{"formula": "reaction HI* → H* + I* on Ru(0001) precovered with 1.3 dmbd per nm²", "case": "1.59 nm² cell, dmbd: 2,3-dimethylbutadiene", "xc": "rev-vdW-DF2", "I-H distance in the transition state (breaking bond) [Å]": 1.79, "magnitude of the transition state's imaginary frequency (rigid slab) [cm-1]": 622, "net Bader charge on the adsorbate in the transition state [e]": -0.01, "zero-point correction to the forward barrier [eV]": -0.03}